Compound; Case; Method; Remark; Initial-state ΔBE(O 1s) vs. the O mean in the defect-free film [eV]; O 1s BE shift (initial state only, same atom, defective minus pristine) [eV]
amorphous InGaZnO4; "O atom (bonded to 1 In, 2 Ga and 1 Zn; 3.41 Å from the defect) at interstitial H (charge -1; as a hydroxyl; nearest metals Zn at 2.5 Å, Zn at 2.6 Å, In at 2.6 Å, In at 2.8 Å and Ga at 2.9 Å)"; DFT (r2SCAN); "not checked against measurements; a learned potential made the glass; metals trap two of the electrons, and in HSE06 such forms are almost never as stable as charge +1; includes a lasting rearrangement of the glass; without the cell's charged background, about 0.2 eV higher per unit of positive charge; with the core hole its sign may differ"; 0.38; -0.04